Computed values

1. the aqueous reaction HF + SiF2(SiH3)2 → SiF3(SiH3) + SiH4, undissociated molecules at 1 mol/L in pure water, no explicit solvent: ωB97M-V/SMD//B3LYP-D4 (remark: checked against only a few measurements; the continuum hydrates HF too weakly) Gibbs energy of reaction at 25 °C -158.3 kJ/mol, electronic energy of reaction -152.3 kJ/mol
2. Pd2Si (space group P-62m), free-standing 0.65 nm thick (11-20) film, 10 atomic layers, unlike faces with the top one Pd-terminated and cut 0.44 Å above the next Pd layer, 300 K, current along [0001], by projection on atomic spheres: r²SCAN share of the ballistic conductance (layer 7 from the top, Pd) 12.4 %, share of the ballistic conductance (layer 8 from the top, Pd) 9.0 %, share of the ballistic conductance (layer 9 from the top, Si) 8.2 %, share of the ballistic conductance (layer 10 from the top, Pd) 12.1 %
3. hydroxyl-covered monoclinic HfO2(-111) with OH densities of 2.3 nm⁻² (terminal) and 2.3 nm⁻² (bridging), surface O atom (bonded to 2 Hf, and to Hf of the adsorbate; 0.6 Å below the adsorbate-free surface's top heavy atom) beside the adsorbed product of the step (O)2HfCl2* + H2O → (O)2HfCl(OH)* + HCl (earlier: HfCl4 binds at O-H and loses Cl as HCl, then the grafted group loses Cl as HCl to another O-H), θ = 0.76 nm⁻²: HSE06 ΔSCF on r²SCAN+rVV10 geometries (remark: its lab check passed, but had no case like this; the product may have lower forms) core-level O 1s binding energy (from the vacuum level of the adsorbate-free surface, calibrated to one measured line) 535.68 eV, core-level O 1s binding-energy shift (relative to the substrate's own line) 0.49 eV
4. gaseous NiHI, name: hydridoiodonickel: binary-encounter-Bethe (BEB) theory on Hartree-Fock orbitals with an ωB97M-V threshold (remark: not checked against measurements; Hartree-Fock's electronic state may differ from DFT's) electron-impact ionization rate coefficient (Maxwellian electrons, kT = 2 eV) 5.6e-16 m³/s, electron-impact ionization rate coefficient (Maxwellian electrons, kT = 3 eV) 3.8e-15 m³/s, electron-impact ionization rate coefficient (Maxwellian electrons, kT = 5 eV) 2e-14 m³/s, electron-impact ionization rate coefficient (Maxwellian electrons, kT = 10 eV) 8.3e-14 m³/s
5. Si(001)(2×1)-H, band of the bend of SiH bonded to three Si (the higher in wavenumber of 2 such; one mode per cell) at the reacting site after the step BH3(g) + H* → BH2* + H2(g) (at a surface Ge atom next to Si), A_cell = 2.4 nm²: r²SCAN+rVV10 (remark: the product may have lower forms) harmonic wavenumber 695 cm-1, harmonic wavenumber with D in place of H 499 cm-1
6. the reaction Al(CH3)3* + RuCl2(CO)3* → Al(CH3)3Cl* + RuCl(CO)3* on Ru(0001): optB88-vdW//rev-vdW-DF2 (remark: this method puts whole depositions too far uphill; a bond is so stretched that an adsorbate may be little more than its pieces) reaction energy (each species adsorbed separately) -1.05 eV
7. amorphous phase of InGaZnO4 (270 K/ps quench), hydroxyl's O at interstitial H (charge +1): HSE06 ΔSCF on r²SCAN geometries (remark: a learned potential made the glass; some sites include a lasting rearrangement of the glass) scatter (1σ) of the core-level O 1s binding-energy shift (over 32 sites) 0.50 eV
8. Ir_1 on Ti(0001): r²SCAN+rVV10 (remark: this method missed its lab check on metal adatoms) adsorption energy from the free atom (negative if bound) -8.038 eV
9. β-silicon nitride, P substituting for Si neighboring P substituting for Si (P(Si)–P(Si)), charge +1, spin 1/2, about C1 symmetry, nucleus: Si with 4 N at 1.72 to 1.73 Å, 2.89 Å from the atom with the most spin: HSE (remark: this charge is never the stable one; the isotropic part lacks core polarization) principal ²⁹Si hyperfine value (smallest in size) -68.5 MHz, principal ²⁹Si hyperfine value (middle in size) -69.1 MHz, principal ²⁹Si hyperfine value (largest in size) -83.7 MHz
10. an isolated pair of neutral C and Tc atoms, lowest electronic state found, classical scattering by the repulsive part of the potential, by centre-of-mass energy: scalar-relativistic r²SCAN (remark: not checked against measurements) momentum-transfer cross section (at 100 eV) 2.35 Å², momentum-transfer cross section (at 300 eV) 1.43 Å², momentum-transfer cross section (at 1000 eV) 0.680 Å², momentum-transfer cross section (at 3000 eV) 0.299 Å²
11. substitutional palladium on an tantalum site in a-Ru50Ta50, site average: PBEsol on r²SCAN geometries (remark: not checked against measurements; a learned potential made the glass; only 2 sites gave a value; sites were chosen for an easy hop of the host's atom) binding energy to a neighbouring Ta vacancy (positive if they attract) -0.02 eV, barrier to hop into a neighbouring Ta vacancy 1.00 eV
12. HZO (space group Pc, #7), H interstitial neighboring Si substituting for Hf (H(i)–Si(Hf)), polar orthorhombic phase, Hf and Zr in alternate (001) planes, charge +1, C1 symmetry, atom: the defect's H, with 1 O and 1 Zr as neighbours: r²SCAN (remark: the structure may be metastable in r2SCAN) on-site force constant (stiffest axis, with all other atoms held) 43.3 eV/Å², on-site force constant (middle axis, with all other atoms held) 4.81 eV/Å², on-site force constant (softest axis, with all other atoms held) 1.12 eV/Å², harmonic zero-point energy with H less that with D 90 meV
13. gas-phase dissociative ionization e⁻ + PH(NMe2) → PH⁺ + NMe2 + 2 e⁻: CCSD(T)//ωB97X-D3(BJ) (remark: not checked against measurements) thermochemical threshold energy at 0 K 13.03 eV
14. gas-phase DI channel e⁻ + SiFI3 → 2e⁻ + SiI3⁺ + F: CCSD(T)//ωB97X-D3(BJ) (remark: not checked against measurements) thermochemical threshold energy at 0 K 13.36 eV
15. gas-phase reaction Mo(MeCp)(CO)2(NO) + Si(OH)(NH2)3 → Mo(OSi(NH2)3)(CO)2(NO) + MeCpH, second reactant: a molecular model of a silanol on nitride; surface modeled: silicon nitride; MeCpH: 1-methylcyclopentadiene: PBE0-D3(BJ)//ωB97X-D3(BJ) (remark: not checked against measurements; the new group bends back onto the metal, which a surface may not allow) reaction enthalpy at 298 K 78.2 kJ/mol
16. CH3CHO adsorbed on Al-terminated RuAl(100): detailed balance with unit sticking on rev-vdW-DF2 (remark: this method missed its lab check on binding energies) log10 of the desorption rate constant in s⁻¹ (200 °C) 0.3, log10 of the desorption rate constant in s⁻¹ (300 °C) 3.3, log10 of the desorption rate constant in s⁻¹ (400 °C) 5.4
17. gas-phase reaction Si(CH3)2(N(CH3)2)2 + Si(NH2)(OSiH3)3 → Si(CH3)2(N(CH3)2)(NHSi(OSiH3)3) + HN(CH3)2, second reactant: a molecular model of an amino group on oxide; surface modeled: silicon oxynitride: PBE0-D3(BJ)//ωB97X-D3(BJ) (remark: not checked against measurements) activation enthalpy at 298 K (from separated reactants, singlet path) 97.9 kJ/mol
18. alpha-quartz silicon dioxide, Na substituting for Si (Na(Si)), each chemical potential set to the energy per atom of the pure element: HSE (remark: not converged with the cell's size; not checked against measurements) formation energy with Fermi level at valence band top (charge +3) 6.80 eV
19. PhSH adsorbed on Si0.5Ge0.5(100)-(2×1), with one H on each dimer atom, coverage 0.82 per nm², intact: RPBE-D3//r²SCAN+rVV10 (remark: not checked against measurements; one random arrangement of the alloy) adsorption energy (negative if bound) -0.43 eV
20. HfO2/SiO2 dielectric stack on the (001) surface of Si0.5Ge0.5 constrained in plane to the Si lattice constant, mean line of the regular Si atoms inside the amorphous SiO2 on the channel's upper face in a stack: PBEsol ΔSCF on HSE06 geometries (remark: one small model of the interface; the alloy is an ordered stand-in; includes this model's interface dipole) core-level Si 2p binding energy (from the valence band maximum of Si0.5Ge0.5, calibrated to one measured line) 103.49 eV
21. the gas-phase dissociative electron attachment e⁻ + SiF(NMe2) → Si(NMe2)⁻ + F: r²SCAN-D4//ωB97X-D3(BJ) (remark: not checked against measurements; a ground state's spin is unsure) thermochemical threshold energy at 0 K 5.92 eV
22. gas-phase dissociative ionization e⁻ + In(O)Me → InO⁺ (as loosely held pieces) + CH3 + 2 e⁻: r²SCAN-D4//ωB97X-D3(BJ) (remark: not checked against measurements) thermochemical threshold energy at 0 K 11.28 eV
23. bare W(110), MoCl5 adsorbed on a full inhibitor layer of butyltrihydroxysilane (bound by Si(nBu)(OH)3 → SiC4H11O3* + ½ H2; 5.4 per nm²), less one molecule per cell,, 1.48 nm² cell: r²SCAN+rVV10 (remark: not checked against measurements; includes a rearrangement of the surface; the adsorbed precursor is ionized, so this holds only at about one per cell; the reference layer relaxed to a lower form) molecular adsorption energy (negative if bound) -2.73 eV
24. gaseous Br2, name: bromine: ωB97X-D3(BJ) zero-point energy 0.022 eV, harmonic wavenumber 348 cm-1